With the Bethe-Salpeter equation (on r²SCAN's bands), we obtain for palladium hafnium oxide (PdHf7O16) (No. 9) (gap: HSE06) a BSE binding energy of the lowest singlet exciton of 1.126 eV, a total oscillator strength of the lowest bright exciton of 0.12 per nm³, a polarization-maximized oscillator strength of the lowest bright excitonic transition of 0.4 per nm³ and an exciton singlet–triplet splitting of 503.4 meV.